Task: estimate the rev-vdW-DF2 result for the band of the antisymmetric Ge-H stretch of GeH2 bonded to Ge (one mode per cell) at the reacting site after the step Ge2H6(g) → Ge2H5* + H* (at neighbouring atoms of two dimers in one row (bare Si and bare Si)) on clean 2×1-reconstructed Si(001) surface (in-plane cell area of 2.4 nm²) (remark: not checked against measurements; the product may have lower forms).
Answer: out-of-plane IR intensity per cell 0.9 km/mol